Simulation summary

GGA-PBEsol predicts that a (11-20)-cut slab of ZrB2 (about 8 Å thick, with Sc for the outermost Zr) has an E_vac − EF of 3.75 eV. r²SCAN predicts that In3NPAs (010) (Cm) (6.1 Å film) has a VBM depth below vacuum of 5.24 eV. r²SCAN gives the point defect Mg_In in CuPt-type In0.5Ga0.5As (1 in 7) an a-axis lattice constant of 4.136 angstrom, a lattice constant c of 20.58 angstrom, a mean dopant-site bond length (CN = 4) of 2.555 angstrom and a relative change in mean atomic volume of -0.797 %. SevenNet-0 (machine-learned potential) gives the (001) surface of Pd (Fm-3m) (5.9 Å film) a γ_surf of 1.41 J m⁻². When Pd (fcc, Fm-3m) is measured, the mean surface energy is 2.1 J/m². GGA-PBEsol gives the (10-10) surface of WMoC2 (P-3m1) (7.6 Å film) (remark: doubtful: it includes the strain energy of another functional's geometry) a γ_surf of 2.70 J m⁻². r²SCAN predicts that PbSnSeTe (11-20) (R3m) (6.6 Å film) has a calculated band gap of 0.65 eV. GGA-PBEsol predicts that Al3As2Sb (I-4m2) has an atomic volume of 24.9 Å3/atom. DFT-LDA gives α-TiPt (100) (11.4 Å film) (remark: doubtful: it includes the strain energy of another functional's geometry) a γ_surf of 2.23 J m⁻². SevenNet-0 (machine-learned potential) gives VNbCN (P3m1) a c44 of 70.78 GPa. GGA-PBEsol gives the (110) surface of BeFeCoSi (F-43m) (7.5 Å film) (remark: doubtful) an E_vac − EF of 5.02 eV. PBE+D3(BJ) gives a sheet of TaMoSe4 (Cm) (1 layer) an E_vac − EF of 5.38 eV. GGA-PBE predicts that a neutral N vacancy (next to 2 Si) in ZrSi4GeN8 (I-4) (28-atom cell) has a net spin magnetization integrated over the cell of 1 μ_B and a maximum site-projected spin moment of 0.075 μ_B.